Simulation summary

bare Ir(111), Cl atom (bonded to 3 Ir of the surface) of reacted InCl3 (split into Cl2In (on Ir) and Cl (on Ir)), coverage 0.98 per nm² by PBEsol ΔSCF on r2SCAN+rVV10 geometries (remark: not checked against measurements; other products may be lower) → Cl 2p3/2 binding energy shift relative to Cl bonded to In in gas-phase InCl3 (work function of the adsorbate-free surface added) -1.44 eV
pristine Ru(0001), Si atom (in BrSi; bonded to Br, and to 3 Ru of the surface) of reacted SiBr4 (split into BrSi (on Ru) and 3 × Br (on Ru)), coverage 0.99 per nm² by r2SCAN+rVV10 (remark: other products may be lower) → bonded Si–Br distance 2.22 Å, shortest Si–Ru_surf bond distance 2.34 Å, longest Si–Ru bond length to the surface 2.36 Å, vertical distance above the highest heavy atom of the adsorbate-free surface 1.7 Å
monoclinic HfO2, space group P21/c, doped with scandium (6.25% of cation sites) and containing 1.56% compensating oxygen vacancies, clamped to the polar phase's (001) plane at 0% biaxial strain, in its own lowest orientation, one quasi-random Hf30Sc2O63 cell by r2SCAN meta-GGA (remark: not checked against measurements) → shortest pseudocubic lattice parameter 5.030 Å, b_pc (a_pc ≤ b_pc ≤ c_pc) 5.240 Å, maximum pseudocubic lattice parameter 5.279 Å
HfCd (P4/nmm), r2SCAN structure by r2SCAN meta-GGA → ρ₀λ product along a (constant mean free path approximation) 14.2 ×10⁻¹⁶ Ω m², c-axis ρ₀λ figure of merit in the constant-mean-free-path approximation 18.5 ×10⁻¹⁶ Ω m², ρ×λ figure of merit (constant mean free path, from the isotropic average of the conductivity tensor) 15.4 ×10⁻¹⁶ Ω m²
gaseous IrHF3⁺, singlet, cation of: trifluorohydridoiridium by B2GP-PLYP-D3(BJ)//ωB97X-D3(BJ) → triplet energy relative to the singlet (without ZPE) 0.50 eV
CoCp(CO)2 adsorbed on bare monoclinic HfO2(-111), coverage 0.76 per nm², intact by rev-vdW-DF2//r2SCAN+rVV10 (remark: not checked against measurements) → binding energy to the surface (negative if bound) -1.16 eV
wurtzite AlN co-doped with 12.5% Mg and 12.5% Zr on the cation sublattice, with the dopants restricted to every other basal plane, stress-free, Al36Mg6Zr6N48 cell by HSE06 hybrid DFT → clamped static relative permittivity perpendicular to the c axis 9.05, static dielectric constant along c at fixed strain 10.90
one-layer-thick 2D MoS2, one impact of a neutral 15 eV Ar atom, incident along the normal, aimed at a point 0.1 Å from the highest atom, which is S, on a line that passes 0.10 Å from S at the top and 1.73 Å from Mo 1.6 Å below the top, slab at 0 K, depths below the host's highest atom, negative above it by r2SCAN molecular dynamics (remark: one trajectory, not a mean) → depth of the projectile at t = 94.8 fs -1.83 Å, depth of the projectile at t = 124.6 fs -2.50 Å, depth of the projectile at t = 150 fs -3.11 Å
bare RuAl(110), surface Ru atom (bonded to H, 6 Al and 4 Ru; 0.1 Å above the adsorbate-free surface's top heavy atom) beside reacted SiH(NMe2)3 (split into C6H18N3Si (on Ru) and H (on Ru)), coverage 1.00 per nm² by r2SCAN+rVV10 (remark: other products may be lower) → bonded Ru–H distance 1.86 Å, shortest Ru-Al bond distance 2.57 Å, maximum Ru–Al bond length 2.62 Å, minimum bond distance r_min(Ru–Ru) 2.95 Å, largest bonded Ru–Ru distance 3.03 Å
antipolar orthorhombic (Pbca) Hf0.5Zr0.5O2 with Sm on 12.5% of the cation sites and compensating vacancies on 3.12% of the O sites, stress-free, one quasi-random Hf14Zr14Sm4O62 cell by DFT (PBEsol) (remark: not checked against measurements; the polar phase is strongly distorted) → relative energy (polar Pca2_1 phase = 0) -0.3 meV per formula unit
(100) surface of HfF4, reaction Hf* + 4 F* + 4 CH3OH(g) → Hf vacancy + Hf(OCH3)4(g) + 4 HF(g) at a top Hf atom (originally bonded to 6 F), 1.52 nm² cell by rev-vdW-DF2//r2SCAN+rVV10 (remark: r2SCAN+rVV10 missed its lab check on which materials etch) → net reaction energy per atom removed 4.47 eV
polar o-Hf0.5Zr0.5O2 with 12.5% of the cations replaced by Ga and 3.12% of the O sites left vacant as compensation, stress-free, one quasi-random Hf14Zr14Ga4O62 cell, single domain, axis 1 the long one and 3 along the polarization as counted from fluorite by DFT (PBEsol) (remark: not checked against measurements) → second-order elastic constant C44 67 GPa, second-order elastic constant C55 52 GPa, second-order elastic constant C66 80 GPa